Relaxed structures from a DFT study of a Ga vacancy near the interface of SiO2 on the polar faces of GaN

They can include metastable forms and reference structures, such as a clean host or a free molecule. Learned potentials proposed many of the starting structures, and made any amorphous part.

A periodic cell (Ga78H6N75O73Si33, net moment 3 μB), relaxed in HSE06:
265
Lattice="11.4786 0 0 -0.4415 11.4701 0 0.483 -0.349 25.1699" pbc="T T T"
N 2.281 8.866 0.407
N 8.458 7.214 0.493
N 4.597 11.154 0.57
N 9.38 4.199 0.703
N 6.244 4.908 0.741
N 3.225 5.761 0.714
N 0.115 6.496 0.719
N 5.402 8.041 0.675
N 1.89 0.473 0.847
N 10.7 9.577 0.831
N 7.714 10.38 0.83
N 10.311 1.204 0.91
N 7.191 1.949 0.903
N 1.014 3.486 0.857
N 4.109 2.748 0.969
Ga 4.056 9.382 1.125
Ga 3.719 0.908 1.341
Ga 8.007 5.447 1.262
Ga 1.88 7.076 1.258
Ga 10.247 7.746 1.253
Ga 7.183 8.563 1.268
Ga 1.021 10.103 1.312
Ga 6.752 0.135 1.373
Ga 8.974 2.448 1.436
Ga 2.768 4.027 1.447
Ga 11.122 4.753 1.362
Ga 4.997 6.243 1.415
Ga 0.565 1.72 1.497
Ga 5.876 3.22 1.535
Ga 9.445 10.905 1.491
N 3.891 9.513 3.086
N 1.892 7.049 3.244
N 10.256 7.774 3.246
N 7.41 8.595 3.19
N 6.75 0.131 3.339
N 3.674 0.91 3.328
N 11.142 4.726 3.321
N 8.062 5.489 3.256
N 4.977 6.208 3.301
N 1.002 10.08 3.278
N 0.581 1.684 3.418
N 8.952 2.44 3.389
N 5.874 3.198 3.446
N 2.756 3.993 3.377
N 9.411 10.857 3.417
Ga 3.254 5.805 3.944
Ga 0.126 6.517 3.9
Ga 8.522 7.221 3.949
Ga 2.312 8.799 3.931
Ga 10.726 9.543 3.941
Ga 1.909 0.384 3.956
Ga 10.29 1.18 4.02
Ga 7.189 1.917 4.006
Ga 4.083 2.708 3.995
Ga 1.001 3.482 3.993
Ga 9.372 4.239 3.961
Ga 6.296 5.041 3.976
Ga 7.625 10.351 3.985
Ga 4.556 11.117 3.964
N 1.894 0.377 5.913
N 7.175 1.904 5.945
N 0.992 3.457 5.927
N 9.369 4.241 5.915
N 6.31 4.989 5.933
N 3.222 5.755 5.899
N 0.13 6.517 5.876
N 8.513 7.265 5.903
N 2.343 8.823 5.885
N 10.742 9.552 5.897
N 7.635 10.321 5.929
N 4.544 11.089 5.918
N 10.286 1.16 5.968
N 4.076 2.692 5.95
N 5.43 8.035 6.192
Ga 3.646 0.898 6.548
Ga 8.939 2.448 6.534
Ga 5.86 3.206 6.549
Ga 2.743 3.989 6.549
Ga 11.146 4.726 6.527
Ga 1.909 7.028 6.505
Ga 10.28 7.782 6.535
Ga 9.419 10.82 6.543
Ga 6.754 0.124 6.573
Ga 0.594 1.669 6.56
Ga 8.05 5.498 6.597
Ga 4.971 6.209 6.583
Ga 7.241 8.55 6.586
Ga 4.075 9.336 6.578
Ga 1.007 10.08 6.567
N 1.928 7.037 8.433
N 6.764 0.127 8.525
N 3.642 0.893 8.5
N 0.606 1.658 8.517
N 8.921 2.444 8.462
N 5.845 3.216 8.5
N 2.715 4 8.493
N 11.14 4.706 8.472
N 10.264 7.788 8.49
N 1.013 10.083 8.543
N 9.434 10.802 8.492
N 8.032 5.5 8.56
N 4.985 6.248 8.554
N 7.211 8.55 8.551
N 4.118 9.313 8.558
Ga 10.269 1.165 9.009
Ga 0.158 6.509 8.998
Ga 7.164 1.939 9.127
Ga 4.049 2.721 9.056
Ga 9.373 4.21 9.126
Ga 2.325 8.785 9.142
Ga 4.544 11.13 9.127
Ga 1.906 0.387 9.219
Ga 0.974 3.45 9.179
Ga 6.266 4.968 9.246
Ga 3.207 5.759 9.181
Ga 8.518 7.269 9.206
Ga 5.461 8.013 9.193
Ga 10.746 9.534 9.203
Ga 7.677 10.337 9.172
N 10.233 1.175 10.884
N 3.986 2.75 10.94
N 0.22 6.512 10.863
N 7.124 1.948 11.074
N 9.355 4.197 11.063
N 3.221 5.756 11.103
N 2.37 8.792 11.087
N 7.742 10.363 11.116
N 4.533 11.143 11.106
N 0.894 3.42 11.201
N 8.509 7.261 11.181
N 5.483 8.043 11.216
N 10.79 9.478 11.243
N 1.928 0.398 11.275
N 6.216 4.945 11.256
Ga 4.127 9.331 11.458
Ga 11.101 4.834 11.598
Ga 6.798 0.154 11.695
Ga 3.745 1.04 11.727
Ga 0.434 1.565 11.69
Ga 8.922 2.406 11.654
Ga 5.717 3.109 11.719
Ga 10.349 7.587 11.666
Ga 9.54 10.901 11.672
Ga 2.712 3.987 11.783
Ga 8.019 5.439 11.77
Ga 1.89 6.992 11.779
Ga 7.267 8.613 11.881
Ga 1.095 10.027 11.914
Ga 4.911 6.26 11.953
O 10.627 6.033 13.051
O 10.961 0.326 13.171
O 4.876 2.05 13.2
H 2.717 3.911 13.312
H 1.664 6.938 13.292
O 6.646 -0.154 13.436
O 8.951 1.989 13.417
O 8.189 5.292 13.557
O 7.391 8.947 13.671
O 1.483 9.768 13.657
O 4.783 6.383 13.777
Si 9.828 0.926 14.24
Si 9.606 5.57 14.241
Si 7.071 10.365 14.392
O 8.5 11.121 14.727
Si 4.952 2.42 14.805
O 6.054 3.627 14.878
O 3.144 8.064 14.922
Si 2.382 9.487 14.946
O 10.147 4.248 14.967
O 3.551 10.622 14.969
Si 3.921 6.661 15.113
O 3.504 2.906 15.325
O 2.81 5.472 15.301
O 9.615 6.819 15.27
O 10.584 1.675 15.453
O 5.417 1.192 15.732
O 0.978 3.489 15.682
O 6.108 10.248 15.703
Si 10.891 3.195 15.932
Si 2.487 4.015 15.921
O 7.365 5.829 16.028
Si 4.739 11.075 15.977
Si 6.774 4.303 16.165
O 1.519 9.57 16.294
Si 8.513 6.931 16.434
O 4.778 6.761 16.526
O 7.903 3.289 16.704
O 8.182 8.506 16.661
O 10.487 9.858 16.846
O 5.624 4.429 17.302
O 10.346 3.332 17.468
O 2.622 4.117 17.503
Si 0.48 9.586 17.499
Si 9.013 9.638 17.486
O 4.244 10.804 17.49
O 8.102 10.96 17.68
Si 5.267 5.921 17.847
O 9.11 6.45 17.856
Si 8.818 3.192 18.045
O 0.523 8.162 18.29
O 0.887 10.793 18.517
O 6.599 6.415 18.677
O 8.568 1.808 18.818
Si 2.744 4.86 18.91
O 4.062 5.81 18.91
Si 4.879 -0.187 19.023
Si 8.007 0.307 18.988
O 9.377 9.194 19.005
O 8.357 4.35 19.089
Si 8.131 5.957 19.052
O 6.42 0.263 19.151
O 1.456 5.796 19.193
O 3.993 1.147 19.285
Si 0.987 7.294 19.579
O 2.898 3.646 19.941
Si 1.187 -0.143 20.046
O 4.026 10.035 19.999
O 2.264 8.038 20.226
O 1.642 1.393 20.268
Si 3.121 2.092 20.28
O 8.151 11.075 20.331
O 8.596 6.619 20.439
Si 9.431 10.101 20.352
O 10.693 11.097 20.479
O 11.225 7.133 20.629
Si 2.864 9.366 20.925
O 1.677 10.456 21.027
Si 9.765 7.361 21.278
O 9.475 8.945 21.463
O 3.942 2.198 21.664
O 5.352 0.067 22.322
O 3.226 8.929 22.453
Si 4.824 1.496 22.801
O 9.651 6.756 22.799
O 5.725 8.976 23.406
O 4.927 4.501 23.495
O 11.059 4.608 23.547
O 1.104 7.657 23.5
O 9.787 2.245 23.621
O 6.031 2.261 23.57
O 8.366 4.428 23.639
O 2.337 5.062 23.562
O 6.975 6.579 23.642
O 1.121 1.202 23.747
O 7.806 -0.239 23.78
O 4.278 6.929 23.796
O 8.325 8.641 23.832
Si 2.27 8.71 23.764
Ga 5.619 10.725 23.752
O 9.921 10.66 23.832
O 3.697 1.043 23.946
Ga 0.77 5.906 23.927
Si 8.531 7.051 23.925
O 1.64 10.216 23.859
Si 9.793 3.782 24.049
Ga 6.602 4.024 23.97
Ga 10.856 0.905 24.104
Si 3.785 5.402 24.093
Si 5.738 7.57 24.072
Si 8.454 10.178 24.234
Si 2.313 0.288 24.258
H 7.644 1.574 25.049
H 1.51 3.082 25.006
H 11.124 9.349 24.986
H 4.676 2.423 25.125

A periodic cell (Ga78H6N75O73Si33, net moment 1 μB), relaxed in HSE06:
265
Lattice="11.4786 0 0 -0.4415 11.4701 0 0.483 -0.349 25.1699" pbc="T T T"
N 2.278 8.866 0.405
N 8.453 7.226 0.506
N 4.597 11.157 0.572
N 9.378 4.201 0.7
N 6.25 4.899 0.732
N 3.216 5.755 0.7
N 0.112 6.5 0.718
N 5.399 8.04 0.68
N 1.891 0.474 0.849
N 10.697 9.581 0.836
N 7.709 10.376 0.835
N 10.31 1.203 0.916
N 7.196 1.946 0.904
N 1.01 3.484 0.855
N 4.111 2.745 0.968
Ga 4.055 9.385 1.117
Ga 1.874 7.08 1.249
Ga 3.72 0.905 1.345
Ga 8.014 5.458 1.259
Ga 5.001 6.239 1.317
Ga 10.239 7.752 1.267
Ga 1.015 10.105 1.313
Ga 6.757 0.129 1.381
Ga 8.977 2.45 1.439
Ga 2.763 4.019 1.43
Ga 11.12 4.756 1.359
Ga 7.184 8.567 1.387
Ga 0.56 1.716 1.5
Ga 5.882 3.21 1.525
Ga 9.435 10.902 1.505
N 3.879 9.524 3.082
N 4.936 6.04 3.235
N 1.895 7.053 3.245
N 6.757 0.131 3.343
N 3.677 0.913 3.331
N 11.152 4.73 3.319
N 8.074 5.501 3.254
N 10.263 7.773 3.253
N 7.247 8.553 3.263
N 1.004 10.084 3.279
N 0.585 1.687 3.421
N 8.957 2.451 3.393
N 5.877 3.196 3.441
N 2.762 3.989 3.369
N 9.411 10.866 3.426
Ga 0.11 6.528 3.903
Ga 8.468 7.294 3.922
Ga 2.302 8.808 3.938
Ga 10.716 9.546 3.938
Ga 1.911 0.386 3.958
Ga 10.287 1.175 4.021
Ga 7.204 1.9 4.005
Ga 4.088 2.7 3.998
Ga 0.995 3.478 3.994
Ga 9.383 4.252 3.961
Ga 6.367 4.992 3.995
Ga 3.175 5.782 3.967
Ga 7.611 10.268 3.955
Ga 4.568 11.119 3.961
N 1.898 0.382 5.916
N 7.179 1.911 5.945
N 0.999 3.463 5.927
N 9.374 4.247 5.916
N 6.316 4.996 5.934
N 3.226 5.762 5.902
N 0.137 6.52 5.88
N 8.518 7.271 5.904
N 2.347 8.827 5.89
N 10.747 9.557 5.899
N 7.64 10.326 5.928
N 4.548 11.093 5.918
N 10.29 1.168 5.971
N 4.081 2.699 5.951
N 5.43 8.038 6.223
Ga 3.65 0.9 6.55
Ga 8.944 2.454 6.534
Ga 11.15 4.732 6.53
Ga 1.907 7.038 6.516
Ga 10.279 7.788 6.531
Ga 9.416 10.825 6.536
Ga 6.766 0.123 6.567
Ga 0.596 1.673 6.561
Ga 5.867 3.205 6.555
Ga 2.746 3.987 6.558
Ga 8.065 5.514 6.598
Ga 4.975 6.205 6.601
Ga 7.254 8.559 6.583
Ga 4.074 9.35 6.589
Ga 1.006 10.086 6.569
N 1.932 7.041 8.44
N 6.767 0.133 8.524
N 3.646 0.899 8.502
N 0.611 1.664 8.52
N 8.925 2.45 8.463
N 5.849 3.223 8.502
N 2.719 4.006 8.498
N 11.144 4.711 8.475
N 10.268 7.793 8.491
N 1.018 10.088 8.547
N 9.438 10.807 8.492
N 8.036 5.505 8.562
N 4.988 6.251 8.56
N 7.214 8.555 8.555
N 4.121 9.319 8.565
Ga 10.272 1.168 9.008
Ga 0.16 6.515 9.002
Ga 7.169 1.942 9.127
Ga 4.053 2.725 9.06
Ga 9.376 4.215 9.128
Ga 2.327 8.792 9.149
Ga 4.55 11.137 9.13
Ga 1.91 0.392 9.222
Ga 0.976 3.454 9.184
Ga 3.209 5.763 9.19
Ga 8.522 7.276 9.207
Ga 5.468 8.02 9.2
Ga 10.748 9.54 9.203
Ga 7.681 10.342 9.171
Ga 6.274 4.971 9.252
N 10.237 1.18 10.885
N 3.99 2.755 10.943
N 0.224 6.516 10.868
N 7.127 1.953 11.075
N 9.358 4.202 11.066
N 3.225 5.76 11.11
N 2.374 8.796 11.093
N 7.745 10.368 11.117
N 4.537 11.149 11.108
N 0.897 3.425 11.205
N 8.513 7.266 11.183
N 5.486 8.047 11.22
N 10.794 9.483 11.245
N 1.932 0.403 11.279
N 6.22 4.949 11.26
Ga 4.131 9.337 11.463
Ga 11.104 4.839 11.603
Ga 6.803 0.158 11.697
Ga 3.749 1.045 11.731
Ga 0.436 1.569 11.693
Ga 8.925 2.41 11.656
Ga 5.721 3.113 11.723
Ga 10.352 7.593 11.669
Ga 9.543 10.905 11.672
Ga 2.715 3.99 11.788
Ga 8.024 5.444 11.773
Ga 1.892 6.997 11.785
Ga 7.272 8.618 11.882
Ga 1.097 10.032 11.919
Ga 4.915 6.264 11.959
O 10.629 6.037 13.056
O 10.963 0.331 13.173
O 4.879 2.053 13.203
H 2.721 3.91 13.316
H 1.667 6.94 13.298
O 6.647 -0.152 13.437
O 8.952 1.992 13.418
O 8.191 5.297 13.561
O 7.394 8.951 13.672
O 1.481 9.767 13.661
O 4.787 6.384 13.783
Si 9.83 0.929 14.241
Si 9.608 5.573 14.246
Si 7.072 10.368 14.393
O 8.502 11.124 14.728
Si 4.953 2.421 14.809
O 6.055 3.628 14.884
O 3.149 8.065 14.925
O 10.147 4.248 14.969
Si 2.381 9.486 14.951
O 3.548 10.623 14.973
Si 3.924 6.662 15.118
O 3.503 2.908 15.327
O 2.812 5.474 15.304
O 9.617 6.819 15.278
O 10.586 1.676 15.456
O 5.416 1.192 15.734
O 0.979 3.492 15.687
O 6.108 10.25 15.703
Si 10.892 3.197 15.936
Si 2.488 4.017 15.924
O 7.368 5.827 16.034
Si 4.739 11.075 15.979
Si 6.775 4.302 16.172
O 1.516 9.561 16.298
Si 8.514 6.93 16.442
O 4.78 6.76 16.532
O 7.902 3.286 16.71
O 8.18 8.505 16.664
O 10.484 9.857 16.849
O 5.625 4.429 17.309
O 10.347 3.332 17.471
O 2.627 4.118 17.505
Si 0.476 9.583 17.503
Si 9.01 9.638 17.489
O 4.246 10.802 17.492
O 8.099 10.96 17.683
Si 5.269 5.921 17.854
O 9.111 6.452 17.865
Si 8.819 3.19 18.051
O 0.515 8.162 18.298
O 0.887 10.792 18.517
O 6.6 6.415 18.685
O 8.569 1.807 18.824
Si 2.744 4.862 18.913
O 4.062 5.81 18.916
Si 4.878 -0.187 19.025
Si 8.006 0.305 18.993
O 9.372 9.192 19.007
O 8.359 4.35 19.094
Si 8.133 5.957 19.061
O 6.419 0.264 19.155
O 1.454 5.795 19.193
O 3.991 1.147 19.282
Si 0.982 7.291 19.586
O 2.895 3.646 19.943
Si 1.184 -0.144 20.045
O 4.022 10.036 20
O 2.261 8.036 20.228
O 1.64 1.392 20.267
Si 3.118 2.091 20.278
O 8.147 11.071 20.336
Si 9.43 10.098 20.355
O 8.598 6.614 20.451
O 10.689 11.099 20.475
O 11.225 7.123 20.641
Si 2.86 9.366 20.926
O 1.672 10.454 21.028
Si 9.766 7.358 21.293
O 9.484 8.944 21.465
O 3.94 2.196 21.661
O 5.346 0.061 22.323
O 3.222 8.927 22.454
Si 4.818 1.49 22.798
O 9.649 6.762 22.818
O 5.713 8.983 23.416
O 4.924 4.492 23.495
O 11.057 4.605 23.544
O 2.328 5.072 23.546
O 1.097 7.662 23.5
O 9.791 2.239 23.622
O 6.028 2.253 23.566
O 8.362 4.408 23.625
O 6.979 6.581 23.654
O 7.808 -0.229 23.786
O 1.119 1.205 23.753
O 4.287 6.924 23.79
Si 2.263 8.714 23.763
O 8.313 8.655 23.813
Ga 5.624 10.733 23.757
O 9.918 10.656 23.84
O 3.694 1.046 23.946
Ga 0.757 5.911 23.923
Si 8.53 7.076 23.945
O 1.637 10.219 23.86
Si 9.791 3.777 24.045
Ga 6.604 4.011 23.952
Ga 10.854 0.898 24.111
Si 3.778 5.401 24.072
Si 5.743 7.576 24.075
Si 8.448 10.18 24.247
Si 2.311 0.291 24.261
H 7.655 1.563 25.049
H 1.499 3.074 25.004
H 11.115 9.354 24.992
H 4.678 2.414 25.124

A periodic cell (Ga78H6N75O73Si33, charge -1, net moment 2 μB), relaxed in HSE06:
265
Lattice="11.4786 0 0 -0.4415 11.4701 0 0.483 -0.349 25.1699" pbc="T T T"
N 2.283 8.869 0.405
N 8.465 7.224 0.492
N 4.602 11.159 0.569
N 9.383 4.204 0.698
N 6.254 4.902 0.729
N 3.223 5.758 0.699
N 0.119 6.501 0.721
N 5.408 8.046 0.673
N 10.701 9.584 0.835
N 7.715 10.394 0.813
N 1.896 0.476 0.851
N 10.315 1.206 0.915
N 7.199 1.95 0.903
N 1.016 3.487 0.859
N 4.116 2.747 0.971
Ga 4.063 9.386 1.125
Ga 8.018 5.462 1.265
Ga 5.01 6.248 1.325
Ga 1.881 7.081 1.262
Ga 10.244 7.755 1.278
Ga 1.02 10.105 1.325
Ga 6.761 0.133 1.389
Ga 3.727 0.906 1.358
Ga 8.98 2.453 1.445
Ga 2.77 4.023 1.442
Ga 11.125 4.758 1.368
Ga 7.207 8.579 1.37
Ga 0.565 1.719 1.508
Ga 5.886 3.216 1.534
Ga 9.436 10.904 1.51
N 3.878 9.527 3.079
N 4.938 6.036 3.232
N 1.904 7.053 3.247
N 7.303 8.569 3.22
N 6.758 0.131 3.341
N 3.682 0.91 3.336
N 11.154 4.73 3.323
N 8.074 5.501 3.251
N 10.276 7.77 3.254
N 1.009 10.082 3.283
N 0.588 1.688 3.424
N 8.959 2.452 3.393
N 5.88 3.199 3.444
N 2.765 3.99 3.373
N 9.418 10.872 3.425
Ga 0.117 6.529 3.913
Ga 8.467 7.299 3.925
Ga 10.717 9.545 3.943
Ga 1.914 0.384 3.966
Ga 10.289 1.175 4.028
Ga 7.202 1.899 4.012
Ga 4.092 2.699 4.007
Ga 1 3.48 4.002
Ga 9.381 4.255 3.967
Ga 6.365 5.002 4.011
Ga 3.188 5.787 3.985
Ga 2.314 8.806 3.955
Ga 7.612 10.262 3.96
Ga 4.573 11.107 3.979
N 1.895 0.381 5.919
N 7.175 1.91 5.948
N 0.997 3.461 5.932
N 9.373 4.245 5.918
N 6.31 4.994 5.94
N 3.221 5.757 5.909
N 0.132 6.521 5.885
N 8.51 7.273 5.9
N 2.342 8.828 5.897
N 10.743 9.557 5.9
N 7.634 10.319 5.924
N 4.542 11.088 5.926
N 10.286 1.164 5.975
N 4.078 2.694 5.956
N 5.411 8.031 6.058
Ga 8.939 2.452 6.534
Ga 11.148 4.733 6.53
Ga 1.91 7.038 6.515
Ga 10.26 7.788 6.529
Ga 7.146 8.528 6.534
Ga 9.401 10.812 6.534
Ga 6.761 0.113 6.561
Ga 3.654 0.888 6.551
Ga 0.592 1.67 6.562
Ga 5.862 3.215 6.557
Ga 2.751 3.993 6.56
Ga 8.055 5.52 6.592
Ga 4.992 6.296 6.571
Ga 4.137 9.278 6.559
Ga 1.01 10.078 6.567
N 1.928 7.037 8.442
N 6.764 0.13 8.523
N 3.641 0.899 8.505
N 0.605 1.661 8.521
N 8.921 2.448 8.465
N 5.846 3.216 8.506
N 2.715 4.001 8.501
N 11.14 4.708 8.476
N 10.266 7.79 8.492
N 7.216 8.553 8.549
N 1.01 10.087 8.546
N 9.433 10.806 8.492
N 8.033 5.501 8.562
N 4.982 6.235 8.564
N 4.108 9.323 8.58
Ga 10.266 1.164 9.004
Ga 0.158 6.515 8.997
Ga 7.165 1.936 9.122
Ga 4.05 2.723 9.056
Ga 9.37 4.215 9.123
Ga 5.463 8.014 9.149
Ga 2.327 8.791 9.138
Ga 4.545 11.128 9.116
Ga 1.906 0.387 9.212
Ga 0.974 3.453 9.177
Ga 6.264 4.974 9.242
Ga 3.215 5.762 9.184
Ga 8.509 7.281 9.194
Ga 10.743 9.538 9.191
Ga 7.672 10.326 9.158
N 10.233 1.176 10.885
N 3.986 2.752 10.944
N 0.217 6.512 10.866
N 7.125 1.948 11.074
N 9.354 4.197 11.065
N 3.218 5.755 11.112
N 2.364 8.791 11.09
N 7.74 10.365 11.114
N 4.534 11.147 11.105
N 0.894 3.422 11.201
N 8.51 7.26 11.184
N 5.485 8.039 11.211
N 10.79 9.481 11.24
N 1.927 0.398 11.276
N 6.218 4.944 11.263
Ga 4.13 9.326 11.42
Ga 11.1 4.833 11.595
Ga 10.345 7.595 11.649
Ga 6.796 0.152 11.688
Ga 3.744 1.036 11.713
Ga 0.436 1.568 11.677
Ga 8.921 2.406 11.652
Ga 5.72 3.111 11.714
Ga 9.536 10.9 11.662
Ga 2.712 3.988 11.784
Ga 8.02 5.441 11.768
Ga 1.888 6.994 11.781
Ga 4.913 6.266 11.944
Ga 7.261 8.614 11.868
Ga 1.094 10.025 11.91
O 10.638 6.016 13.06
O 10.954 0.317 13.174
O 4.879 2.054 13.203
H 2.703 3.899 13.314
H 1.661 6.94 13.294
O 6.654 -0.134 13.438
O 8.958 1.997 13.421
O 8.191 5.287 13.561
O 7.389 8.956 13.665
O 1.471 9.768 13.661
O 4.781 6.376 13.779
Si 9.828 0.924 14.237
Si 9.609 5.564 14.24
Si 7.07 10.372 14.385
O 8.496 11.126 14.741
Si 4.952 2.419 14.802
O 6.054 3.626 14.888
O 3.146 8.064 14.929
Si 2.377 9.484 14.942
O 10.138 4.248 14.99
O 3.542 10.624 14.972
Si 3.92 6.659 15.11
O 3.504 2.907 15.329
O 2.805 5.474 15.307
O 9.614 6.816 15.27
O 10.586 1.67 15.456
O 5.411 1.193 15.737
O 0.976 3.487 15.693
O 6.104 10.248 15.697
Si 10.889 3.189 15.938
Si 2.486 4.015 15.919
O 7.363 5.827 16.035
Si 4.736 11.073 15.972
Si 6.775 4.301 16.171
O 1.516 9.56 16.295
Si 8.514 6.928 16.432
O 4.776 6.755 16.529
O 7.903 3.287 16.712
O 8.18 8.503 16.66
O 10.484 9.859 16.847
O 5.628 4.426 17.313
O 10.348 3.319 17.478
O 2.63 4.113 17.503
Si 0.477 9.584 17.497
Si 9.008 9.639 17.482
O 4.246 10.797 17.488
O 8.097 10.961 17.68
Si 5.268 5.919 17.849
O 9.11 6.45 17.857
Si 8.818 3.188 18.051
O 0.514 8.163 18.295
O 0.889 10.794 18.51
O 6.599 6.416 18.681
O 8.56 1.806 18.828
Si 2.745 4.858 18.908
O 4.063 5.806 18.914
Si 4.874 -0.191 19.02
Si 8.002 0.303 18.992
O 9.368 9.192 19
O 8.36 4.351 19.093
Si 8.133 5.958 19.055
O 6.415 0.259 19.155
O 1.456 5.794 19.184
O 3.989 1.146 19.273
Si 0.984 7.289 19.581
O 2.892 3.643 19.94
Si 1.185 -0.146 20.04
O 4.016 10.035 19.998
O 2.264 8.032 20.221
O 1.644 1.388 20.266
Si 3.122 2.088 20.277
Si 9.43 10.098 20.348
O 8.145 11.067 20.332
O 8.599 6.62 20.441
O 10.685 11.104 20.46
O 11.226 7.119 20.631
Si 2.858 9.36 20.928
O 1.664 10.444 21.022
Si 9.768 7.356 21.288
O 9.494 8.944 21.456
O 3.95 2.193 21.653
O 5.341 0.057 22.327
O 3.22 8.92 22.45
Si 4.823 1.49 22.8
O 9.649 6.76 22.807
O 5.72 8.983 23.404
O 4.928 4.494 23.491
O 11.058 4.617 23.54
O 2.334 5.079 23.541
O 1.1 7.666 23.499
O 9.808 2.247 23.612
O 6.035 2.256 23.555
O 8.365 4.403 23.616
O 6.987 6.588 23.647
O 1.127 1.206 23.75
O 7.813 -0.228 23.753
O 4.294 6.925 23.785
Si 2.268 8.715 23.771
O 8.329 8.662 23.802
Ga 5.629 10.732 23.763
O 9.925 10.669 23.818
O 3.695 1.06 23.945
Ga 0.765 5.914 23.936
Si 8.538 7.082 23.942
O 1.653 10.226 23.853
Si 9.796 3.782 24.046
Ga 6.608 4.013 23.96
Ga 10.862 0.905 24.118
Si 3.784 5.403 24.076
Si 5.749 7.58 24.074
Si 8.456 10.192 24.232
Si 2.318 0.295 24.267
H 7.658 1.568 25.049
H 1.506 3.076 25.008
H 11.121 9.355 24.991
H 4.678 2.414 25.127
